Computed values

Crystal & Method & Electron barrier from the first layer into the second [eV] & Hole barrier from the first layer into the second [eV] & Computed first layer's gap [eV] & Computed second layer's gap [eV] \\
\hline
In$_{0.8125}$Ga$_{0.1875}$As$_{0.6875}$P$_{0.3125}$–Al$_{0.6875}$In$_{0.3125}$As heterointerface, (001) orientation, at the in-plane lattice constant of InP & HSE06 with spin–orbit coupling & 0.764 & 0.217 & 0.728 & 1.71 \\